PBEsol+DMFT at 600 K, paramagnetic run on Sn2FeZn2MgO8 (P2221), double counting: following, bands: pbesol, kelvin: 600 finished: E_g (DMFT, paramagnetic) = 0.9 eV, maximum single-axis long-lived local moment of the paramagnetic phase from DMFT = 3.85 μ_B, largest equal-time local moment ⟨m_z²⟩^(1/2) from dynamical mean-field theory (DMFT) = 3.87 μ_B
r2SCAN+U run on LiCrB2O6H (C2) finished: magnetic moment per atom = 0.18 μB per atom
r2SCAN+rVV10 run on TiNiYS5 (C2/m) finished: maximum magnetic moment on an individual atom = 1.16 μ_B, magnetic polarization J = 0.01 T, magnitude of the spin polarisation P at the Fermi energy = 34 %
r2SCAN run on ZnTa2O5 (Amm2) finished: volume per atom = 13.9 A^3/atom
r2SCAN run on MoSr2BaSe6 (I41/acd) finished: formation enthalpy = -1.51 eV atom⁻¹
r2SCAN run on ZnSi2O5 (Cmme) finished: formation enthalpy = -2.65 eV atom⁻¹
r2SCAN+rVV10 run on Cu3As (Cmcm), no spin finished: calculated bandgap energy = 0.00 eV
r2SCAN run on Be4W5B2 (I4/mmm) finished: volume per atom = 11.3 A^3/atom
r2SCAN run on La2BN3 (P21) finished: magnetic moment per atom = 0.00 μB per atom
PBEsol+DMFT at 600 K, paramagnetic run on VAlBeO4 (Pnma), double counting: following, bands: pbesol, kelvin: 600 finished: E_g (DMFT, paramagnetic) = 1.5 eV, maximum single-axis long-lived local moment of the paramagnetic phase from DMFT = 1.98 μ_B, largest equal-time local moment ⟨m_z²⟩^(1/2) from dynamical mean-field theory (DMFT) = 2.15 μ_B
r2SCAN run on Cs3SI (P4/nmm), (101) surface finished: IP = 3.25 eV
r2SCAN run on Sr3SiO5 (tristrontium silicate) (P4/ncc), (211) surface finished: γ_surf = 1.20 J/m²
r2SCAN run on Cu4MgLa (F-43m) finished: volume per atom = 16.5 A^3/atom
r2SCAN run on Mn5Nb2Ti3 (I4/m) finished: volume per atom = 13.7 A^3/atom
r2SCAN+rVV10 run on Bi2PoTe2 (R-3m) finished: formation enthalpy = -0.24 eV atom⁻¹
r2SCAN run on Bi2O3 (Pnma) finished: calculated smallest direct gap = 1.99 eV; vs lab value: Bi2O3 (β, tetragonal, P-421c): band gap = 2.58 eV